Computed values

Ti6O11(OH)2 (space group C2/m) | r2SCAN | Pugh's ratio B/G 2.36 | longitudinal sound velocity v_L 6.73 km s⁻¹ | transverse sound velocity 3.50 km s⁻¹ | Debye-averaged speed of sound 3.92 km s⁻¹ | θ_D 508 K | minimum lattice thermal conductivity 1.4 W/mK
ordered Ta0.5Nb2.5Pt (space group P-4m2) | r2SCAN (remark: metallic, and in good metals electrons carry most of the heat) | Pugh's ratio B/G 2.39 | longitudinal sound velocity v_L 5.25 km s⁻¹ | transverse sound velocity 2.72 km s⁻¹ | Debye-averaged speed of sound 3.04 km s⁻¹ | θ_D 351 K | minimum lattice thermal conductivity 0.89 W/mK
Ag1 Cu1 Hg1 S4 Sn1 (space group I-4) | r2SCAN | Pugh's ratio B/G 3.40 | longitudinal sound velocity v_L 3.99 km s⁻¹ | transverse sound velocity 1.83 km s⁻¹ | Debye-averaged speed of sound 2.06 km s⁻¹ | θ_D 216 K | minimum lattice thermal conductivity 0.53 W/mK
Sb2 Ta1 Zr5 (space group I4/mcm) | r2SCAN (remark: metallic, and in good metals electrons carry most of the heat) | Pugh's ratio B/G 1.99 | longitudinal sound velocity v_L 4.72 km s⁻¹ | transverse sound velocity 2.59 km s⁻¹ | Debye-averaged speed of sound 2.89 km s⁻¹ | θ_D 306 K | minimum lattice thermal conductivity 0.70 W/mK
La2 Ni2 O5 (space group C2/c) | r2SCAN+U | Pugh's ratio B/G 3.27 | longitudinal sound velocity v_L 5.25 km s⁻¹ | transverse sound velocity 2.45 km s⁻¹ | Debye-averaged speed of sound 2.75 km s⁻¹ | θ_D 351 K | minimum lattice thermal conductivity 1.0 W/mK
Bi2 Hf2 Ti3 (space group C2/m) | r2SCAN (remark: metallic, and in good metals electrons carry most of the heat) | Pugh's ratio B/G 1.95 | longitudinal sound velocity v_L 3.99 km s⁻¹ | transverse sound velocity 2.20 km s⁻¹ | Debye-averaged speed of sound 2.45 km s⁻¹ | θ_D 263 K | minimum lattice thermal conductivity 0.61 W/mK
Al1 Ba2 O6 W1 (space group I4/mmm) | r2SCAN+U | Pugh's ratio B/G 1.93 | longitudinal sound velocity v_L 6.21 km s⁻¹ | transverse sound velocity 3.44 km s⁻¹ | Debye-averaged speed of sound 3.83 km s⁻¹ | θ_D 490 K | minimum lattice thermal conductivity 1.3 W/mK
sodium ferric sulfate (NaFe(SO4)2) (space group C2/m) | r2SCAN+U | Pugh's ratio B/G 1.37 | longitudinal sound velocity v_L 5.31 km s⁻¹ | transverse sound velocity 3.23 km s⁻¹ | Debye-averaged speed of sound 3.57 km s⁻¹ | θ_D 460 K | minimum lattice thermal conductivity 1.2 W/mK
V2Co3Zn2 (space group R-3m) | r2SCAN (remark: metallic, and in good metals electrons carry most of the heat) | Pugh's ratio B/G 2.45 | longitudinal sound velocity v_L 5.73 km s⁻¹ | transverse sound velocity 2.95 km s⁻¹ | Debye-averaged speed of sound 3.30 km s⁻¹ | θ_D 423 K | minimum lattice thermal conductivity 1.2 W/mK
Ba3 Hf2 Mn1 O9 (space group P-3m1) | r2SCAN+U | Pugh's ratio B/G 1.51 | longitudinal sound velocity v_L 6.36 km s⁻¹ | transverse sound velocity 3.77 km s⁻¹ | Debye-averaged speed of sound 4.18 km s⁻¹ | θ_D 521 K | minimum lattice thermal conductivity 1.4 W/mK
Fe3 Nb2 Zn1 (space group R-3m) | r2SCAN (remark: metallic, and in good metals electrons carry most of the heat) | Pugh's ratio B/G 1.90 | longitudinal sound velocity v_L 5.82 km s⁻¹ | transverse sound velocity 3.24 km s⁻¹ | Debye-averaged speed of sound 3.61 km s⁻¹ | θ_D 448 K | minimum lattice thermal conductivity 1.2 W/mK
Ga1 Se2 (space group P1) | r2SCAN+rVV10 | Pugh's ratio B/G 1.40 | longitudinal sound velocity v_L 3.24 km s⁻¹ | transverse sound velocity 1.96 km s⁻¹ | Debye-averaged speed of sound 2.16 km s⁻¹ | θ_D 221 K | minimum lattice thermal conductivity 0.47 W/mK
Mg4P2O (space group I4/mmm) | r2SCAN | Pugh's ratio B/G 1.46 | longitudinal sound velocity v_L 8.04 km s⁻¹ | transverse sound velocity 4.81 km s⁻¹ | Debye-averaged speed of sound 5.32 km s⁻¹ | θ_D 636 K | minimum lattice thermal conductivity 1.6 W/mK
As2 Mn1 Ni7 (space group I4/mmm) | r2SCAN (remark: metallic, and in good metals electrons carry most of the heat) | Pugh's ratio B/G 2.91 | longitudinal sound velocity v_L 5.48 km s⁻¹ | transverse sound velocity 2.66 km s⁻¹ | Debye-averaged speed of sound 2.99 km s⁻¹ | θ_D 384 K | minimum lattice thermal conductivity 1.1 W/mK
B4 Cr1 Dy1 (space group Pbam) | r2SCAN (remark: metallic, and in good metals electrons carry most of the heat) | Pugh's ratio B/G 0.97 | longitudinal sound velocity v_L 8.22 km s⁻¹ | transverse sound velocity 5.42 km s⁻¹ | Debye-averaged speed of sound 5.94 km s⁻¹ | θ_D 826 K | minimum lattice thermal conductivity 2.3 W/mK
Ag1 Hf1 O6 Te1 (space group C2/c) | r2SCAN | Pugh's ratio B/G 2.15 | longitudinal sound velocity v_L 4.32 km s⁻¹ | transverse sound velocity 2.31 km s⁻¹ | Debye-averaged speed of sound 2.58 km s⁻¹ | θ_D 325 K | minimum lattice thermal conductivity 0.89 W/mK